r²SCAN with HSE06 band edges gives an interstitial H atom in CsSm(CO3)2 in C2/c (remark: 4f levels left out) a transition level above valence band (+1/-1) of 3.67 eV and a transition level below conduction band (+1/-1) of 2.38 eV.
DFT-HSE06 predicts that a substitutional O impurity at the N site in Sr7GeN6 in Pbcn (Wyckoff position 8d at (0.17, 0.09, 1.0)) has a transition level above valence band (+1/0) of 2.14 eV and a transition level below conduction band (+1/0) of 0.01 eV.
DFT-HSE06 predicts that a missing Ir atom in MgTa2Ir3Sb3 in Cc (site at 0.36 0.41 0.11, multiplicity 4, Wyckoff letter a) has a transition level above valence band (+1/0) of 1.28 eV and a transition level below conduction band (+1/0) of 0.24 eV.
DFT-HSE06 gives a substitutional N impurity at the O site in Sr2ZrO4 in Pbam (Wyckoff site 4g, x = 0.21, y = 0.05, z = 0) a transition level above valence band (+3/+2) of 0.96 eV, a transition level below conduction band (+3/+2) of 4.15 eV, a transition level above valence band (+2/0) of 1.66 eV, a transition level below conduction band (+2/0) of 3.46 eV, a transition level above valence band (0/-1) of 2.00 eV and a transition level below conduction band (0/-1) of 3.11 eV.
r²SCAN with HSE06 band edges predicts that a P-on-Ga antisite in CuAu-ordered Ga2AsP in P-4m2 has a transition level above valence band (+2/+1) of 0.70 eV, a transition level below conduction band (+2/+1) of 1.19 eV, a transition level above valence band (+1/0) of 0.96 eV, a transition level below conduction band (+1/0) of 0.93 eV, a transition level above valence band (0/-1) of 1.65 eV and a transition level below conduction band (0/-1) of 0.25 eV.
DFT-r2SCAN gives Ga vacancy in zinc-blende GaAs in F-43m (remark: v_Ga can rearrange into a lower defect) a transition level above valence band (-1/-2) of 0.35 eV and a transition level above valence band (-2/-3) of 0.54 eV.
DFT-HSE06 predicts that an interstitial N atom paired with C at a substitutional site in silicon has a transition level above valence band (+1/0) of 0.43 eV, a transition level below conduction band (+1/0) of 0.71 eV, a transition level above valence band (0/-1) of 0.97 eV and a transition level below conduction band (0/-1) of 0.17 eV.
DD-RSH-CAM predicts that a substitutional F impurity at the O site in α-AgI3O8 (on the 4c site with fractional coordinates (0.08, 0.25, 0.41)) has a transition level above valence band (+1/-1) of 3.14 eV and a transition level below conduction band (+1/-1) of 2.12 eV.
r²SCAN with HSE06 band edges predicts that Tb on Ca's site in Ca3Ga2N4 in C2/c (site 4e at 0 0.1 0.25) (remark: 4f levels left out) has a transition level above valence band (+1/-1) of 2.85 eV and a transition level below conduction band (+1/-1) of 0.33 eV.
DD-RSH-CAM predicts that a substitutional Li impurity at the Zn site in CdZnO2 in Pna21 has a transition level above valence band (+1/0) of 0.97 eV, a transition level below conduction band (+1/0) of 1.49 eV, a transition level above valence band (0/-1) of 1.14 eV and a transition level below conduction band (0/-1) of 1.31 eV.
r²SCAN with HSE06 band edges gives an Y-on-La antisite in La3YO6 in R-3 a transition level above valence band (+1/0) of 0.65 eV, a transition level below conduction band (+1/0) of 4.73 eV, a transition level above valence band (0/-1) of 5.13 eV and a transition level below conduction band (0/-1) of 0.26 eV.
r²SCAN with HSE06 band edges predicts that As on B's site in quartz-type BAsO4 in P3121 (remark: further charges may be stable) has a transition level above valence band (+2/0) of 2.89 eV and a transition level below conduction band (+2/0) of 3.68 eV.